Computed values

* (101̄0)-oriented 2H-SiC surface, 13.4 Å layer with hydrogen surface passivation: PBEsol+D3(BJ) (remark: doubtful: it includes the strain energy of another functional's geometry) surface formation energy with respect to the bulk and H₂ molecules 0.336 J/m²